niobium cobalt silicide Nb2CoSi2 (space group C2/m, no. 12), (100) face, 8.4 Å thick by r²SCAN => mean density of states in a window of roughly ±0.2 eV centred on E_F 0.585 states/eV per atom